r²SCAN+rVV10 gives a neutral vacant Sr site (VSr) in SrPb2O2Cl2 [No. 12] (28-atom cell) a net spin moment of the cell of 2 μB and a largest spin moment on one atom of 0.274 μB.

mBJ gives Sn substituting for Nb in Li3NbO4 [I-43m] (1 in 4) a net spin moment of the cell of 1 μB and a largest spin moment on one atom of 0.289 μB.

PBEsol predicts that Re substituting for Y (Re_Y) in wakefieldite (yttrium orthovanadate) (1 in 8) has a net spin moment of the cell of 2 μB and a largest spin moment on one atom of 1.136 μB.

r²SCAN gives Cu substituting for Cd (CuCd) in CdGe2O5 [No. 2] (1 in 4) a net spin moment of the cell of 1 μB and a largest spin moment on one atom of 0.704 μB.

optB88-vdW predicts that Ga substituting for Mn (Ga_Mn) in a sheet of VMn3Te8 (1 in 9) (remark: doubtful) has a net spin moment of the cell of 27.24 μB.

optB88-vdW predicts that Rh substituting for Ta (RhTa) in tantalum pentoxide (Ta2O5) [No. 65] (1 in 12) has a net spin moment of the cell of 2 μB and a largest spin moment on one atom of 0.830 μB.

PBEsol gives Al substituting for Fe (AlFe) (site 1 of 2) in Rb4K2Fe2O5 [No. 8] (1 in 4) a net spin moment of the cell of 5 μB and a largest spin moment on one atom of 3.147 μB.

PBEsol gives Zn substituting for Bi (ZnBi) in YBiO3 [No. 15] (1 in 8) a net spin moment of the cell of 1 μB and a largest spin moment on one atom of 0.246 μB.

EV93 gives a neutral vacant In site (VIn) (site 3 of 3) in ordered In0.375Ga0.125Al0.5As [No. 8] (32-atom cell) a net spin moment of the cell of 1.094 μB and a largest spin moment on one atom of 0.310 μB.

Hartree-Fock predicts that a neutral V interstitial in RbCaVCl6 [P312] (27-atom cell) has a net spin moment of the cell of 11 μB and a largest spin moment on one atom of 2.778 μB.

r²SCAN predicts that O substituting for Cl (OCl) in sylvite (potassium chloride) (25% O) has a net spin moment of the cell of 1 μB.

r²SCAN+rVV10 gives As substituting for Te (site 3 of 6) in MgCd2Zn3Te6 [Pmm2] (1 in 12) (remark: doubtful) a net spin moment of the cell of 0.407 μB and a largest spin moment on one atom of 0.064 μB.

r²SCAN+D3(BJ)-ATM gives Cd substituting for Ag (CdAg) in Ag3NbS4 [No. 215] (1 in 12) a net spin moment of the cell of 1 μB and a largest spin moment on one atom of 0.283 μB.

WC predicts that a neutral vacant O site (VO) (6-fold site) in Ca6PtO8 [No. 225] (30-atom cell) has a net spin moment of the cell of 0.001 μB and a largest spin moment on one atom of 0.000 μB.

r²SCAN+D3(BJ) predicts that a neutral vacant Lu site (VLu) in lutetium fluoride (LuF3) [No. 221] (32-atom cell) has a net spin moment of the cell of 3 μB and a largest spin moment on one atom of 0.476 μB.

LDA predicts that Co substituting for Al (CoAl) in zinc-blende aluminum nitride (12.5% Co) has a net spin moment of the cell of 3.968 μB and a largest spin moment on one atom of 2.511 μB.

BEEF-vdW gives Cd substituting for Mn (site 2 of 2) in CaMn2SnO6 [R3] (1 in 8) a net spin moment of the cell of 27 μB and a largest spin moment on one atom of 4.386 μB.

r²SCAN predicts that a neutral Ta interstitial in RbTaP2O8 [C2/m] (36-atom cell) has a net spin moment of the cell of 1 μB.

HSE06 gives a neutral H interstitial in Rb2O [R-3m] (24-atom cell) (remark: doubtful) a net spin moment of the cell of 0.500 μB and a largest spin moment on one atom of 0.008 μB.

LDA predicts that Ru substituting for Ta (RuTa) (6-fold site) in LiSrHTa2O7 [No. 40] (25% Ru) (remark: doubtful: the moment doesn't fit the electron count, so bands are partly filled on this k-mesh) has a net spin moment of the cell of 2.374 μB and a largest spin moment on one atom of 1.447 μB.

r²SCAN gives Sn substituting for As (SnAs) in chalcopyrite magnesium silicon arsenide (12.5% Sn) a net spin moment of the cell of 1 μB and a largest spin moment on one atom of 0.207 μB.

MS-B86bl predicts that a neutral vacant Cl site (VCl) in cesium tetrachloroplatinate (Cs2PtCl4) [No. 123] (28-atom cell) has a net spin moment of the cell of 0.999 μB and a largest spin moment on one atom of 0.581 μB.

PBEsol predicts that a neutral N interstitial in Ca6Ge2O [P21/c] (36-atom cell) (remark: doubtful) has a net spin moment of the cell of 0.153 μB and a largest spin moment on one atom of 0.012 μB.

HISS predicts that W substituting for Mn (WMn) in a sheet of MgMn2O8 (1 in 6) has a net spin moment of the cell of 1 μB.